Task: estimate the DFT-PBEsol result for Zr3ZnN4 (#139).
Answer: ΔH_f -1.44 eV atom⁻¹

Task: estimate the DFT-PBEsol result for AgYCaSrSe4 (#10) (+1.6% biaxial strain in the (001) plane, other dimensions held) (remark: doubtful).
Answer: one-third of the trace of the high-frequency dielectric tensor 7.188 and n_∞ (orientational average) 2.681

Q: What does MN12-SX give for C2HgN2Te2 (#14)?
A: The calculated lowest direct band-gap energy E_dir is 2.587 eV.

Task: estimate the MACE-MPA-0 (machine-learned potential) result for SnBa3S4O (#160) (remark: without LO-TO splitting).
Answer: maximum zone-center phonon frequency (no LO-TO splitting) 585 cm-1

Q: What does DFT-r2SCAN give for LuCo2BGe (I4mm)?
A: The atomic volume is 12.8 Å3/atom.

Q: What does DFT-HSE06 give for InAl3BiAs3 (Pm)?
A: The polycrystalline transverse sound velocity is 2.630 km/s and the Debye temperature from elastic wave velocities is 292.9 K.

Q: What does GFN1-xTB (tight binding) give for hexagonal-diamond Ge (#194) (-2% uniaxial strain along [1-100])?
A: The minimum optical phonon frequency ω_min at the Γ point (imaginary modes negative) is 47.98 cm-1.

Q: What does DFT-PBEsol give for WVTi2 (#225)?
A: The total magnetic moment per atom is 0.50 μ_B/atom.

Task: estimate the MACE-MPA-0 (machine-learned potential) result for Fe2CaSi2N (#139).
Answer: ΔH_f -0.60 eV atom⁻¹

Q: What does DFT-r2SCAN give for Ba3SiSe5 (#140)?
A: The effective mass of electrons is 0.51 m0.

Task: estimate the MACE-MPA-0 (machine-learned potential) result for AlGaBAs3 (#44).
Answer: Hill-averaged shear modulus G_H 34.60 GPa, modulus of elasticity (Hill average) 90.13 GPa, ν_VRH 0.302, hardness (Vickers, empirical estimate) 5.224 GPa, polycrystalline longitudinal sound velocity 5.179 km/s and polycrystalline transverse sound velocity 2.756 km/s

Task: estimate the DFT-r2SCAN result for MoTi2 (#139).
Answer: minimum optical phonon frequency ω_min at the Γ point (imaginary modes negative) 142.8 cm-1

Q: What does rVV10 give for PSF3 (#31) (at 1.5 GPa)?
A: The minimum optical phonon frequency ω_min at the Γ point (imaginary modes negative) is 51.86 cm-1.

Task: estimate the SevenNet-l3i5 (machine-learned potential) result for TlK2AsBr6 (#146).
Answer: elastic stiffness coefficient c44 5.65 GPa, ν_VRH 0.302, polycrystalline longitudinal sound velocity 2.152 km/s, polycrystalline transverse sound velocity 1.146 km/s and Debye temperature from elastic wave velocities 112.5 K

Task: estimate the DFT-r2SCAN result for PtTa4 (#69).
Answer: calculated band gap 0.00 eV

Task: estimate the DFT-PBEsol result for WTiGe (#107).
Answer: elastic stiffness coefficient c13 123.1 GPa, elastic stiffness coefficient c33 375.8 GPa, elastic stiffness coefficient c44 99.63 GPa, isotropically averaged Drude plasma energy 3.319 eV, ω_p (basal plane) 3.019 eV and intraband plasma frequency ω_p (E ∥ c) 3.850 eV

Task: estimate the vdW-DF-cx result for InIrTaLi (#216).
Answer: ΔH_f -0.37 eV atom⁻¹

Q: What does DFT-HSE06 give for RuIrCaSi2 (#119) (on the lattice of CaIrRuGe2)?
A: The density of states within about 0.2 eV of the Fermi energy is 0.352 states/eV per atom.

Task: estimate the PET-OMat-S (machine-learned potential) result for Zr2CrAu (Fm-3m).
Answer: atomic volume 18.6 Å3/atom

Q: What does DFT-r2SCAN give for Cr4NbHf (#216) (-1.5% biaxial strain in the (110) plane)?
A: The atomic volume is 14.0 Å3/atom.

Task: estimate the DFT-r2SCAN result for CuW2Ta2 (#12).
Answer: minimum optical phonon frequency ω_min at the Γ point (imaginary modes negative) 73.89 cm-1

Task: estimate the rVV10 result for InGa3Te3S (P3m1) (at 1 GPa).
Answer: minimum optical phonon frequency ω_min at the Γ point (imaginary modes negative) 20.68 cm-1

Task: estimate the DFT-HSE06 result for CoTa2 (#140) (-1% biaxial strain in the (001) plane) (remark: without LO-TO splitting).
Answer: maximum zone-center phonon frequency (no LO-TO splitting) 325 cm-1

Task: estimate the DFT (LDA) result for AlPt6Zr (#123).
Answer: density of states within about 0.2 eV of the Fermi energy 0.512 states/eV per atom